DFT results

Q: What does r²SCAN give for Sn substituted at the Ir position in non-crystalline Ir<sub>45</sub>Ta<sub>55</sub> (site-averaged) (remark: not checked against measurements; a learned potential made the glass; only 2 sites gave a value; sites were chosen for an easy hop of the host's atom)?
A: The defect-pair binding energy with a neighbouring V_Ir (positive: attractive, negative: repulsive) is 0.07 eV and the migration barrier into a neighboring Ir vacancy is 0.43 eV.